DFT results

[DD-RSH-CAM] 2H-MoS2, Li replacing Mo (remark: further charges may be stable): ε(-/0) − E_v = 0.15 eV, E_c − ε(-/0) = 1.20 eV, ε(2-/-) − E_v = 0.91 eV, E_c − ε(2-/-) = 0.44 eV
[hybrid DFT (HSE06)] Cu2SiTe3 (space group Cc), Te on the Si site (remark: further charges may be stable): ε(-/0) − E_v = 0.41 eV, E_c − ε(-/0) = 0.46 eV
[DD-RSH-CAM] Dy4Te3S4 (space group C2/m), Te vacancy, on the 4i (0.37, 0, 0.63) site (remark: further charges may be stable; 4f levels left out): ε(0/2+) − E_v = 0.37 eV, E_c − ε(0/2+) = 1.87 eV
[DD-RSH-CAM] YCuTe2 (space group P3m1), Ni replacing Cu: ε(0/+) − E_v = 0.26 eV, E_c − ε(0/+) = 0.94 eV
[hybrid DFT (HSE06)] Cu2TiSe3 (space group C2/m), Mg replacing Cu, on the 4i (0.04, 0, 0.16) site (remark: further charges may be stable): ε(0/+) − E_v = 0.51 eV, E_c − ε(0/+) = 0.33 eV
[r²SCAN with HSE06 band edges] α-Mg2V2O7, vanadium vacancy, on the 4e position, fractional coordinates 0.36, 0.74, 0.03 (remark: further charges may be stable): ε(2+/3+) − E_v = 0.80 eV, E_c − ε(2+/3+) = 3.98 eV
[r²SCAN with HSE06 band edges] bixbyite In2O3 (space group Ia-3), interstitial As: ε(0/+) − E_v = 2.57 eV
[hybrid DFT (HSE06)] TiS2 (space group R-3m), native Ti interstitial: ε(3+/4+) − E_v = 0.32 eV, E_c − ε(3+/4+) = 0.33 eV
[hybrid DFT (HSE06)] 3R-WS2 (space group R3m), native W interstitial (remark: further charges may be stable): ε(+/2+) − E_v = 0.42 eV, E_c − ε(+/2+) = 1.18 eV, ε(0/+) − E_v = 1.00 eV, E_c − ε(0/+) = 0.60 eV
[DD-RSH-CAM] rock-salt PbTe (space group Fm-3m), F on Te's site: ε(-/+) − E_v = 0.79 eV, E_c − ε(-/+) = 0.14 eV
[DD-RSH-CAM] Cu2HgSiSe4 (space group Pmn21), Cr on Cu's site: ε(0/+) − E_v = 1.34 eV, E_c − ε(0/+) = 0.11 eV
[hybrid DFT (HSE06)] melt-quenched amorphous Si3N4, Se replacing Si, mean across sites (remark: this method failed its lab check in oxides; a learned potential made the glass; the carrier often lies away from the defect): ε(0/2+) − E_v = 0.56 eV, E_c − ε(0/2+) = 3.65 eV
[hybrid DFT (HSE06)] LaAs2 (space group P21/c), C replacing As, on the 4e position, fractional coordinates 0.28, 0.62, 0.45: ε(0/+) − E_v = 0.15 eV, E_c − ε(0/+) = 0.25 eV, ε(-/0) − E_v = 0.25 eV, E_c − ε(-/0) = 0.15 eV
[hybrid DFT (HSE06)] TlAlGeS3 (space group P21/m), As replacing Ge: ε(-/+) − E_v = 0.62 eV, E_c − ε(-/+) = 0.49 eV
[r²SCAN with HSE06 band edges] GaAl3N4 (space group P-43m), native N interstitial (remark: further charges may be stable): ε(2+/3+) − E_v = 0.13 eV
[hybrid DFT (HSE06)] Be2SnSiAs4 (space group I-4), Cr replacing Sn: ε(-/0) − E_v = 0.46 eV, E_c − ε(-/0) = 0.85 eV, ε(2-/-) − E_v = 1.16 eV, E_c − ε(2-/-) = 0.16 eV
[hybrid DFT (HSE06)] rhombohedral LaAlO3 (space group R-3c), Sr on La's site next to a vacancy of Al (remark: the host may rearrange around Sr_La–v_Al(0); a level of Sr_La–v_Al may be missing): ε(4-/0) − E_v = 1.35 eV, E_c − ε(4-/0) = 4.11 eV
[r²SCAN with HSE06 band edges] Sr2CaWO6 (space group P21/c), W on the Ca site: ε(0/+) − E_v = 4.27 eV, E_c − ε(0/+) = 0.36 eV
[r²SCAN with HSE06 band edges] CuNbO3 (space group C2/m), C replacing O, on the 4i (0.13, 0, 0.44) site: ε(2-/3+) − E_v = 0.94 eV, E_c − ε(2-/3+) = 1.27 eV
[DFT (r2SCAN)] melt-quenched amorphous Y2O3, interstitial Ni atom, mean across sites (remark: the same calculation in HSE06 failed its lab check; a learned potential made the glass): ε(3+/4+) − E_v = -0.14 eV, ε(2+/4+) − E_v = 0.14 eV
[hybrid DFT (HSE06)] diamond-cubic Ge, Ga-Al pair (Ga_Ge–Al_Ge): ε(-/0) − E_v = 0.04 eV, E_c − ε(-/0) = 0.71 eV, ε(2-/-) − E_v = 0.24 eV, E_c − ε(2-/-) = 0.51 eV
[hybrid DFT (HSE06)] zinc-blende InP (space group F-43m), W on In's site: ε(0/+) − E_v = 1.12 eV, E_c − ε(0/+) = 0.29 eV
[hybrid DFT (HSE06)] GaAlSb2 (space group P-4m2), Sb on Ga's site (remark: further charges may be stable): ε(+/2+) − E_v = 0.38 eV, E_c − ε(+/2+) = 0.72 eV, ε(0/+) − E_v = 0.71 eV, E_c − ε(0/+) = 0.39 eV
[hybrid DFT (HSE06)] Cd2GeSiAs4 (space group I-4), Ge vacancy (remark: further charges may be stable): ε(0/2+) − E_v = 0.25 eV, E_c − ε(0/2+) = 0.76 eV